Computed values

With HSE06 hybrid DFT, we obtain for CsPbBr3 (space group Cmcm) (+1% uniaxial strain along [100]) a first-shell Pb bond distance (max.) of 3.080 angstrom and a ⟨ε<sub>⊥</sub>⟩ of -0.301 %.
With r2SCAN meta-GGA, we obtain for HgSn<sub>4</sub>PbSe<sub>6</sub> (space group P2/m) ((010)-plane biaxial strain: +3%) a first-shell Pb bond distance (max.) of 3.147 angstrom and a lattice strain Δd/d<sub>0</sub> of the (010) planes of -2.593 %.
Calculations on PbO2 (space group Pnma) (-1.5% biaxial strain in the (010) plane) with r2SCAN meta-GGA yield a first-shell Pb bond distance (max.) of 2.324 angstrom and a lattice strain Δd/d<sub>0</sub> of the (010) planes of 1.240 %.